DFT results

At the r2SCAN level, La on Al's site next to interstitial O in α-Al2O3 (R-3c) (charge 0, C1 symmetry, local vibrational mode: the 2nd highest of 2, mainly a stretch of Al-O) (remark: its lab check passed, but had no case like this; may lie within the host's longitudinal optical band) shows an isotope shift of the harmonic wavenumber (¹⁸O in place of ¹⁶O at the defect's O) of -6.3 cm-1.
According to r2SCAN, the scandium-boron pair (Sc(Ga)–B(Ga)) in alpha-gallium(III) nitride (charge +1, Cs symmetry, local vibrational mode: the 6th highest of 8, in a phonon gap) (remark: its lab check passed, but had no case like this) has an isotope shift of the harmonic wavenumber (¹⁰B in place of ¹¹B at the defect's B) of 5.1 cm-1.